{"compound": "ZnBe3Mo4N8", "space_group": "Cm", "method": "GGA-PBEsol", "E_f [eV per atom]": -0.76}